Formula; Space group; System; Theory; RPBE reaction energy for formation from the competing phases [meV per atom]
RaIrAl4; Pmma, orthorhombic; compare: mixture; RPBE against the same mixture; 45
TaBe2C2; P-3m1; compare: mixture; RPBE against the same mixture relaxed again; 50